First-principles data

We ran GGA-PBE on C2SiTi (space group R3m, #160) (uniaxial strain ε = +1.6% along [0001]) and found that its strain-induced change in total energy is 2.955 meV atom⁻¹ and its stress along the uniaxial loading direction (positive for tension) is 5.054 GPa.
When RbScO2 (space group P63/mmc) (-4.5% biaxial strain in the (0001) plane) is calculated with HSEsol, the computed lowest direct band-gap energy E_dir is 5.514 eV.